| Formula | Symmetry | Functional | Result |
|---|---|---|---|
| HfZrSi2 | Pmn21 | r2SCAN | unscreened plasma energy of free electrons 2.88 eV; lowest plasmon 18.43 eV; sunlight absorbed by an opaque piece 45 %; daylight through a 10 nm film 27 %; width of hyperbolic range 0.00 eV; mean interband ε2 from 800 to 2500 nm 40 |
| PdTeSe2 | P2/c | r2SCAN | unscreened plasma energy of free electrons 4.60 eV; least unscreened plasma energy over polarisations 3.50 eV; lowest plasmon 5.50 eV; plasmonic quality −ε1/ε2 at 633 nm 0.57; sunlight absorbed by an opaque piece 34 %; daylight through a 10 nm film 27 % |
| Mo2CrGe | P42/mmc | r2SCAN | unscreened plasma energy of free electrons 4.36 eV; lowest plasmon 21.85 eV; sunlight absorbed by an opaque piece 39 %; daylight through a 10 nm film 15 %; width of hyperbolic range 0.00 eV; mean interband ε2 from 800 to 2500 nm 47 |
| MnRhIrGa | F-43m | r2SCAN | unscreened plasma energy of free electrons 4.25 eV; lowest plasmon 19.91 eV; sunlight absorbed by an opaque piece 47 %; daylight through a 10 nm film 22 %; mean interband ε2 from 800 to 2500 nm 25 |
| vanadium diselenide (VSe2) | R-3m | r2SCAN+rVV10 | unscreened plasma energy of free electrons 1.59 eV; least unscreened plasma energy over polarisations 0.22 eV; lowest plasmon 6.92 eV; sunlight absorbed by an opaque piece 58 %; daylight through a 10 nm film 44 %; width of hyperbolic range 0.00 eV |
| La3Rh2Cu2Si4 | Immm | r2SCAN | unscreened plasma energy of free electrons 3.73 eV; least unscreened plasma energy over polarisations 3.29 eV; lowest plasmon 14.37 eV; plasmonic quality −ε1/ε2 at 633 nm 0.18; sunlight absorbed by an opaque piece 43 %; daylight through a 10 nm film 33 % |
| La5Ni2Al3 | Cmcm | r2SCAN | unscreened plasma energy of free electrons 1.96 eV; least unscreened plasma energy over polarisations 1.77 eV; lowest plasmon 11.89 eV; plasmonic quality −ε1/ε2 at 633 nm 0.09; sunlight absorbed by an opaque piece 40 %; daylight through a 10 nm film 21 % |
| Sr3Sn2Ge2 | Immm | r2SCAN | unscreened plasma energy of free electrons 3.40 eV; least unscreened plasma energy over polarisations 1.96 eV; lowest plasmon 11.70 eV; sunlight absorbed by an opaque piece 55 %; daylight through a 10 nm film 38 %; width of hyperbolic range 0.00 eV |